Calculated properties

Task: estimate the HSE06 on r²SCAN geometries result for an O atom (bonded to 2 In and 1 Ga; 3.42 Å from the defect) at interstitial H (charge +1; as a hydroxyl; nearest metals Ga at 2.3 Å, In at 2.4 Å, In at 2.6 Å, Ga at 2.7 Å and In at 2.9 Å) in amorphous oxide of In and Ga in the atomic ratio 1:2 (remark: such values missed their lab check; a learned potential made the glass).
Answer: quadrupole coupling C_Q of ¹⁷O 4.92 MHz

Q: What does harmonic transition-state theory on r²SCAN+rVV10//rev-vdW-DF2 give for IrH(CO)$_4$* → IrH(CO)$_3$* + CO* on NH/Ir(111) (NH precoverage = 5.8 nm⁻²) (surface cell area 1.03 nm²) (remark: the same calculation in rev-vdW-DF2 missed its lab check on clean surfaces' barriers; the layer rearranges into a higher form than its reference, and a lower one may exist; an earlier saddle may be higher; may be too fast, as any rise to the separated fragments isn't counted)?
A: The log10 of the reaction probability per collision from the gas (300 °C, if the layer doesn't block it) is 0.0.

Q: What does PBEsol give for the band of the umbrella of CH3 bonded to Si (2 modes per cell) at the reacting site after the step O-H* + SiMe3(NEt2) → O-SiMe2(NEt2)* + CH4 on amorphous SiO$_2$ surface model (OH coverage = 4.1 nm⁻²) (cell area 1.5 nm²) (remark: not checked against measurements; one small patch, and a learned potential made the glass; the product may have lower forms; rough, from few k-points)?
A: The infrared intensity (per cell, summed over both in-plane directions) is 65 km/mol.

Task: estimate the harmonic transition-state theory on RPBE//rev-vdW-DF2 result for the reaction Ta((CH3)3CN)(N(CH3)2)(NH)* + H* → Ta((CH3)3CN)(NH)* + HN(CH3)2* on N-terminated ε-TaN(10-11) (remark: the saddle is only one stage's, and another may be higher; DFT didn't follow the whole path).
Answer: log10 of the forward rate constant in s⁻¹ (200 °C, per site at unit coverages) -13.4, log10 of the forward rate constant in s⁻¹ (300 °C, per site at unit coverages) -8.7, log10 of the forward rate constant in s⁻¹ (400 °C, per site at unit coverages) -5.4 and log10 of the backward rate constant in s⁻¹ (300 °C, per site at unit coverages) 2.9

Q: What does transition-state theory with Eckart tunneling on PW6B95-D3(BJ)//ωB97X-D3(BJ) give for the gas-phase abstraction MoH2(EtCp)2 + OH → MoH2(cyclo[C(CHCH3)CHCHCHCH])(EtCp) + H2O (remark: not checked against measurements; overstated, as the saddle lies below the reactants)?
A: The log10 of the rate constant in cm³ molecule⁻¹ s⁻¹ (100 °C, high-pressure limit) is -9.3, the log10 of the rate constant in cm³ molecule⁻¹ s⁻¹ (200 °C, high-pressure limit) is -9.3, the log10 of the rate constant in cm³ molecule⁻¹ s⁻¹ (300 °C, high-pressure limit) is -9.5 and the log10 of the rate constant in cm³ molecule⁻¹ s⁻¹ (400 °C, high-pressure limit) is -9.9.

Q: What does B3LYP-D4/C-PCM with no outer waters give for [Sn(C$_2$H$_7$O$_7$P$_2$)(H$_2$O)$_4$]⁺(aq) (roughly square pyramidal, singlet, ligand bound by 1 phosphoryl O, protonated at alcohol O and phosphoryl O ×3; ligand, in any protonation state: 1-hydroxyethane-1,1-diphosphonate)?
A: The O-H bond length of the most positive H is 0.974 Å, the zero-point energy is 566.4 kJ/mol and the coordination number of Sn is 5.

Q: What does r²SCAN ΔSCF on r²SCAN+rVV10 geometries give for a surface Al atom (bonded to 3 O, and to Cl of the adsorbate; 0.1 Å below the adsorbate-free surface's top heavy atom) beside reacted SiH2Cl2 (split into ClH2Si (on O) and Cl (on Al)) on bare amorphous Al2O3 (coverage 0.90 per nm²) (remark: its lab check passed, but had no case like this; one small patch, and a learned potential made the glass; other products may be lower)?
A: The core-level Al 2p3/2 binding-energy shift (relative to the substrate's own line) is -0.09 eV, the initial-state part of the Al 2p3/2 shift (relative to the substrate's own line) is -0.29 eV and the final-state (screening) part of the Al 2p3/2 shift (relative to the substrate's own line) is 0.20 eV.

Task: estimate the RPBE-D3(0) on r²SCAN+rVV10 geometries result for one Se atom on free-standing graphene with a divacancy rebuilt as three pentagons and three heptagons (remark: r2SCAN+rVV10 missed the one such barrier measured; bonds of the sheet break open; partly strain, at r2SCAN+rVV10's lattice constant).
Answer: energy relative to the free atom (at the transition state for passing through) 3.65 eV

Q: What does r²SCAN give for the Ar interstitial in WN in Pm$\bar{3}$m, No. 221 (ground-state site, kick-out geometry with Ar on the N site, Ar neighbors: 4 W and 9 N, matrix N shifted off-lattice)?
A: The Bader charge of Ar is -0.20 e and the Bader volume of Ar is 13.7 Å³.

Task: estimate the r²SCAN result for a complex of Ti on the In site and an O interstitial in cubic In$_2$O$_3$ (charge +1, C1 symmetry, local vibrational mode: the only one, mainly a stretch of O-O) (remark: its lab check passed, but had no case like this).
Answer: isotope shift of the harmonic wavenumber (¹⁸O in place of ¹⁶O at the defect's O) -24.9 cm-1 and isotope shift of the harmonic wavenumber (¹⁸O in place of ¹⁶O at an O 1.46 Å from the defect's O) -26.0 cm-1

Q: What does PBEsol on r²SCAN geometries give for vacancy-assisted Sc migration in ZrN in Fm$\bar{3}$m, No. 225 (on the Zr sublattice, in a pair with one Zr vacancy) (remark: the same calculation in r2SCAN missed its lab check)?
A: The activation energy of diffusion at a fixed vacancy concentration is 4.55 eV.

Task: estimate the collision-limit rate theory on r²SCAN-D4//ωB97X-D3(BJ) result for the gas-phase reaction CuI + CH$_3$CH(CH$_3$)OH → Cu(CH$_3$CH(CH$_3$)O) + HI (remark: the same calculation in ωB97M-V missed its lab check on rates; no saddle was found, and the real rate may be far lower; the pair may be trapped as a complex).
Answer: log10 of an upper bound on the rate constant in cm³ molecule⁻¹ s⁻¹ (100 °C, high-pressure limit) -30.6, log10 of an upper bound on the rate constant in cm³ molecule⁻¹ s⁻¹ (200 °C, high-pressure limit) -26.3, log10 of an upper bound on the rate constant in cm³ molecule⁻¹ s⁻¹ (300 °C, high-pressure limit) -23.5 and log10 of an upper bound on the rate constant in cm³ molecule⁻¹ s⁻¹ (400 °C, high-pressure limit) -21.5